Calculated properties

HSE06 on r2SCAN geometries run on amorphous In-Ga-Zn oxide (In:Ga:Zn = 4:1:1), O atom (bonded to 2 In and 1 Zn; 2.61 Å from the defect) at interstitial H (charge -1; as H on metal; nearest metals Zn at 1.7 Å, In at 1.9 Å, In at 3.1 Å, Zn at 3.2 Å and In at 3.2 Å) (remark: such values missed their lab check; a learned potential made the glass; usually not the lowest form at this charge) finished: C_Q (e²qQ/h) of ¹⁷O = 6.07 MHz
r²SCAN run on germanium (Ge) (Fd-3m), periodically ordered alloy containing 1 Zn_Ge per 16 Ge lattice sites, neutral Ge15Zn cell of symmetry F-43m (remark: good to about 1 Å³) finished: (V_alloy − V_host) per Zn atom = -0.5 Å3
r2SCAN+rVV10 run on silanol-terminated SiO2(101) in the α-cristobalite structure, αOH = 4.9 OH/nm² (single silanols only), reaction O-Mn(iPr-amd)* + H2O → O-Mn(OH)* + HiPr-amd (co-reactant's ligand exchange; following O-H* + Mn(iPr-amd)2 → O-Mn(iPr-amd)* + HiPr-amd; the grafted Mn is bonded to one O and one OH of the surface; iPr-amd = N,N'-diisopropylacetamidinato), 1.63 nm² cell (remark: the saddle may be that of another motion) finished: d(H–N) at the TS (bond formed) = 2.72 angstrom, d(Mn–O) at the TS (bond formed) = 2.36 angstrom, TS bond length of the O–H bond that is cleaved = 0.96 angstrom, TS bond length of the shorter of the two Mn–N bonds that are cleaved = 2.09 angstrom, TS bond length of the longer of the two Mn–N bonds that are cleaved = 2.15 angstrom, minimum possible magnitude of the imaginary frequency at the saddle point = 128 1/cm
LAK + Landauer transport run on fcc Rh Σ3(112)[1-10] symmetric tilt GB with Mg solute, substituting for Rh, 1.41 solute atoms per nm² (remark: the same calculation in r2SCAN missed its lab check on pure metals' clean boundaries; may not be converged) finished: increase in resistance-area product over the clean boundary = 0.039 fΩ m², RA = 0.387 fΩ m², 1 − T̄ (T̄ = mean electron transmission probability) = 47.4 %, specific Landauer conductance (per unit area) = 1.226 ×10¹⁵ S/m²
B3LYP-D4/C-PCM with no outer waters run on aqueous species Ti(C2H6O7P2)(H2O)4⁺, octahedral, doublet, ligand bound by 2 phosphoryl O, protonated at alcohol O and phosphoryl O ×2; ligand, in any protonation state: 1-hydroxyethane-1,1-diphosphonate finished: largest harmonic vibrational wave number ν̃ = 3820 1/cm
HSE06 run on Ga dangling bond (backed by two As and one O) with added SH near the interface of Al2O3 on cation-terminated In0.5Ga0.5As(001), 0.3 Å into the In0.5Ga0.5As from interface 2, the lower cation-terminated (001) face of In0.5Ga0.5As against Al2O3 (remark: one site in one model; the passivant also bonds to other atoms) finished: total spin magnetic moment (q = 0) = 0.00 μ_B
r2SCAN+rVV10 run on antipolar Pbca Hf0.5Zr0.5O2 (100) slab in vacuum (6 cation layers), indexed on a 10.0 × 5.2 × 5.1 Å cell, Hf and Zr in alternate planes, with 2 HF taken up on each face per 27 Å² cell (remark: not checked against measurements) finished: average Bader charge per cation in cation layer 1 from each surface, both sides averaged = 2.71 e, average Bader charge per cation in cation layer 2 from each surface, both sides averaged = 2.67 e, average Bader charge per cation in cation layer 3 from each surface, both sides averaged = 2.67 e
ωB97X-D3(BJ) run on gas-phase TS for protolytic formation of CH3OSi(OCH3)(PH2)OCH3 from Si(OCH3)4 and PH3 with release of CH3OH, singlet path finished: r_H–O (forming bond) = 1.05 angstrom, Mayer bond order of the developing hydrogen–oxygen bond = 0.65
PBE0-D3(BJ)//ωB97X-D3(BJ) run on gaseous Cr(CO)4(PF3), name: tetracarbonyl(trifluorophosphine)chromium (remark: not checked against measurements) finished: vertical ionization energy = 8.37 eV, electron affinity (vertical) = 2.04 eV, EA_ad = 2.41 eV, first VDE of the corresponding monoanion = 2.77 eV
r2SCAN ΔSCF run on β-Ga2O3 (C2/m), Al on Ga's site next to Ca on Ga's site, charge -1, on the Ga site with 6 O at 1.94 to 2.07 Å, atom: O with 1 Ga at 1.80 Å, 1 Al at 1.82 Å and 1 Ca at 2.21 Å, 1.8 Å from the defect (remark: such values missed their lab check) finished: O 1s core-level shift relative to the same site in the perfect crystal = -1.09 eV, O 1s core-level binding energy shift relative to the average over O sites in the perfect crystal = -1.32 eV, O 1s BE shift due to initial-state effects, relative to the same lattice site in the pristine bulk = -1.37 eV, final-state contribution to the O 1s core-level shift relative to the same site in the perfect crystal = 0.28 eV
LAK on r2SCAN geometries run on carbon-doped GaAlAs2 (P-4m2) containing 3.4×10²⁰ cm⁻³ of substitutional C_As (1.56% of that sublattice), ordered alloy, periodic array of neutral dopants, at the undoped r2SCAN lattice, no spin-orbit coupling (remark: not checked against measurements) finished: impurity potential seen by holes 0.17 eV from EV at a crystal momentum transfer of 0.48 Å⁻¹ (rms matrix element × V_cell) = 9 eV Å³
finite-field PBEsol run on hydroxylated monoclinic HfO2(-111) slab carrying 2.3 bridging and 2.3 terminal OH groups per square nanometer, those unreacted O-H bonds that were held in place (4 per cell) around the step O-H* + InMe3 → O-InMe2* + CH4, 1.3 nm² cell (remark: not checked against measurements; another conformer than in r2SCAN+rVV10; noisy force constants; each bond is taken as a local mode) finished: pre-reaction IR intensity summed over their stretching modes, with the field perpendicular to the surface = 104 km/mol
r2SCAN on PBEsol geometries run on Al3Sc (Pm-3m), randomly placed Pd atoms on Al sites, 2.9 per 100 lattice sites, or 4% of the Al sites finished: approximate Sc share of the projected DOS at the Fermi level = 68 %, approximate Al share of the projected DOS at the Fermi level = 26 %, approximate Pd share of the projected DOS at the Fermi level = 6 %
PBEsol run on NiSi (Pnma), randomly placed Ti atoms on Ni sites, 3.1 per 100 lattice sites, or 6% of the Ni sites finished: RMS atomic displacement from lattice sites = 0.11 angstrom, ε_max, largest principal strain against the volume-matched perfect crystal, in any cell, ±2 pp = 1.3 %
RPBE on rescaled rev-vdW-DF2 geometries run on Ir substituting for one Si atom at a depth of 0.5 Å in Si/Ti-terminated C54-TiSi2(131), axes a < b < c, Ir relaxes off the site (remark: the same calculation in rev-vdW-DF2 missed its lab check on pure metals; metastable, as a structure with a displaced host atom lies lower) finished: substitution energy E_sub (Ir on the Si site, elemental solid reference states) = -0.31 eV, E_seg (vs. equivalent site 4.6 Å deep, negative when this site is preferred) = -1.22 eV
RPBE run on B diffusion along the coherent interface of W(001) with TiN(001), matched at 1:1 surface cells, rotated by 0°, TiN strained by 5.9% and 5.9% (remark: the same calculation in r2SCAN missed its lab check; an idealized interface) finished: activation energy for diffusion along [010] (including any defect formation energy) = 2.19 eV, activation energy for diffusion along [-100] (including any defect formation energy) = 2.19 eV, change in diffusion activation energy from bulk to boundary (direction of lowest activation energy) = 0.62 eV, minimum Qgb plus segregation energy, relative to lattice diffusion = -0.80 eV
rev-vdW-DF2 run on reaction AlH(acac)* → Al(acac)* + H* on Al-terminated NiAl(100), acac: acetylacetonate finished: TS Al···H distance (bond cleavage) = 3.50 angstrom, magnitude of the TS imaginary frequency with the slab atoms held fixed = 334 1/cm, transition-state net Bader charge of the adsorbate = -2.44 e, zero-point energy contribution to the forward activation barrier = -0.08 eV
r²SCAN run on amorphous oxide with a metal composition of In:Ga:Zn = 2:1:1, Zn atom (bonded to 5 O; 2.62 Å from the defect) at an O vacancy with one H 3.7 Å away (charge -1; as H on metal; the missing O was bonded to 1 In, 1 Ga and 1 Zn; the metals nearest to the vacant site are In at 2.2 Å, In at 2.6 Å, Ga at 3.3 Å, Zn at 3.6 Å and Ga at 3.8 Å) (remark: not checked against measurements; a learned potential made the glass; it may ionize in a larger cell; metals trap two of the electrons, and in HSE06 such forms are almost never as stable as charge +1; includes a lasting rearrangement of the glass; without the cell's charged background, about 0.2 eV higher per unit of positive charge; with the core hole its sign may differ) finished: initial-state contribution to the Zn 1s binding energy shift from the average over Zn atoms in the defect-free film = -0.14 eV, initial-state Zn 1s core-level shift (CLS) from the same atom's binding energy in the pristine structure = 0.15 eV
rev-vdW-DF2//r2SCAN+rVV10 run on bare Au(111) surface, reaction N2H4 → NH2* + NH2* (dissociative adsorption), 1.16 nm² cell (remark: r2SCAN+rVV10 missed its lab check on barriers) finished: ΔE‡ (from the adsorbed state) = 1.40 eV, saddle-point energy relative to the separated reactants = 0.66 eV, reverse activation energy = -0.02 eV
HSE06 on r2SCAN geometries run on amorphous In-Zn oxide (In:Zn = 1:5), H atom (neighbours Zn at 1.62 Å (which has 3 O), Zn at 1.87 Å (4 O), Zn at 2.05 Å (4 O); nearest O at 2.69 and 2.72 Å) at interstitial H (charge -1; as H on metal; nearest metals Zn at 1.6 Å, Zn at 1.9 Å, Zn at 2.1 Å, Zn at 3.0 Å and Zn at 3.1 Å) (remark: such values missed their lab check, which had only other elements; a learned potential made the glass; usually not the lowest form at this charge) finished: C_Q(²H) = 0.058 MHz, asymmetry ηQ of the quadrupole coupling tensor = 0.58
PBEsol on HSE06 geometries run on baddeleyite (zirconia), pair made of an O vacancy and a substitutional Mg impurity at the Zr site (V_O–Mg_Zr), charge +1, spin 1/2, on the O site with 3 Zr at a mean 2.09 Å, about C1 symmetry, nucleus: Zr with 7 O at 2.09 to 2.34 Å, 3.9 Å from the atom with the most spin (remark: this charge is never the stable one; the isotropic part lacks core polarization) finished: axial hyperfine parameter b of ⁹¹Zr (defined by A∥ = a + 2b) = 0.15 MHz
r2SCAN+rVV10 run on α-Al2O3 (0001) (hydroxylated, bridging OH: 15.3 nm⁻²), C atom (in a molecule with no bond to the surface; bonded to 3 H and Si; one of 3 alike) of intact adsorbed trimethyl(pyrrolidino)silane, coverage 0.73 per nm² finished: bond length d(C-H) = 1.09 angstrom, bond length d(C-Si) = 1.87 angstrom, height along the surface normal, measured from the adsorbate-free slab's topmost heavy atom = 3.2 angstrom
optB88-vdW//rev-vdW-DF2 run on an adlayer of CH3C on Al-terminated Ni2Al3(10-11), 1.21 nm² cell (remark: not checked against measurements; the surface itself rearranges; a forced packing, past saturation) finished: mean reaction energy per adsorbate for forming the adlayer from CH4(g) and H2(g), at 9.9 nm⁻² = 2.23 eV
r2SCAN+rVV10//rev-vdW-DF2 run on N(CH3)2* on Si-terminated NbSi2(10-12) precovered with 13.7 Si*/nm², 1.53 nm² cell (remark: the same calculation in rev-vdW-DF2 missed its lab check on clean surfaces; the surface itself rearranges; the layer rearranges into a higher form than its reference, and a lower one may exist; the layer has a lower arrangement that the search missed) finished: formation energy E_f with respect to gaseous CH4, NH3 and H2 = 0.93 eV, change in adsorbate binding energy from the clean surface (positive = weakened, negative = strengthened) = 0.24 eV